Calculated properties

DFT (r2SCAN) run on CaBe(CO3)2 in C2, monoclinic, (1 1 1)-oriented surface finished: specific surface energy = 0.54 J/m²
DFT (r2SCAN) run on Pt2MoO7 in P21/c, monoclinic, (0 0 1)-oriented surface (remark: may be polar) finished: specific surface energy = 1.90 J/m²
r²SCAN+rVV10 run on NO2 in P21/m, monoclinic, (0 0 1)-oriented surface (remark: perhaps lowered by a distortion) finished: specific surface energy = 0.17 J/m²
DFT (r2SCAN) run on Sc2Mn3Ni in R-3m, (10-11) surface finished: specific surface energy = 1.73 J/m²
DFT (r2SCAN) run on CsZr3F13 in P63mc, (10-10) surface finished: specific surface energy = 0.47 J/m²
DFT (PBEsol) run on MAX-phase Cr2GeC, (10-11)-oriented surface finished: specific surface energy = 1.92 J/m²
r²SCAN+rVV10 run on Tl4SnS4 in C2/m, monoclinic, (4 0 -3)-oriented surface finished: specific surface energy = 0.27 J/m²
DFT (r2SCAN) run on NaCaNi2Ti8N12 in C2/m, monoclinic, (4 0 -1)-oriented surface finished: specific surface energy = 1.08 J/m²
r²SCAN+rVV10 run on V3Tc3MnRu in R3m, rhombohedral, (12-38)-oriented surface finished: specific surface energy = 3.47 J/m²
DFT (r2SCAN) run on BiOsWO7 in P21, monoclinic, (0 0 1)-oriented surface finished: specific surface energy = 0.07 J/m²
DFT (r2SCAN) run on α-PbO2-type TiO2, (0 1 0)-oriented surface finished: specific surface energy = 1.11 J/m² [lab value: TiO2 (rutile, P42/mnm): mean surface energy 2.2 J/m² (calorimetry)]
DFT (r2SCAN) run on Na2MgMn2P2F2 in P-3m1, trigonal, (10-11)-oriented surface finished: specific surface energy = 0.74 J/m²
r²SCAN+rVV10 run on Th2GaAs in I41/amd, tetragonal, (0 0 1)-oriented surface finished: specific surface energy = 1.07 J/m²
DFT (r2SCAN) run on MnTcO3 in R3c, rhombohedral, (11-23)-oriented surface finished: specific surface energy = 1.43 J/m²
DFT (r2SCAN) run on RuO2 in Pbcn, (001) surface finished: specific surface energy = 1.46 J/m²
r²SCAN+rVV10 run on RbCdInBi2 in P21/m, monoclinic, (1 1 0)-oriented surface finished: specific surface energy = 0.38 J/m²